Calculated properties

Calculations on VRu<sub>15</sub>B<sub>24</sub> (P3m1, no. 156) with r²SCAN yield a mean atomic volume of 9.3 A^3/atom.

With r²SCAN, we obtain for InGa12Al3N16 (I-43m) a mean atomic volume of 11.4 A^3/atom.

Calculations on InGaSnO<sub>5</sub> (Pnma, no. 62) with r²SCAN yield a mean atomic volume of 13.0 A^3/atom.

With r²SCAN, we obtain for Ta<sub>2</sub>N (ditantalum nitride) (P-31m, no. 162) (no spin) a mean atomic volume of 13.3 A^3/atom.

Calculations on CuAl<sub>15</sub>Sn<sub>8</sub>O<sub>32</sub> (P1, no. 1) with r²SCAN yield a mean atomic volume of 14.0 A^3/atom.

Calculations on BiAlTeO<sub>6</sub> (P312, no. 149) with PBEsol yield a mean atomic volume of 12.5 A^3/atom.

With r²SCAN, we obtain for Ti3Al5 (Cmmm) a mean atomic volume of 15.9 A^3/atom.

With r²SCAN, we obtain for BiGaO3 (R3c) a mean atomic volume of 12.2 A^3/atom.